DFT results

Formula, Space group, Theory, Remark, Result
Fe2InGe, Fm-3m, SevenNet-0 (machine-learned potential), not the ground state, atomic volume 14.5 Å3/atom
CdAlSbSe, R3m, PET-OMat-S (machine-learned potential), -, bulk modulus 45 GPa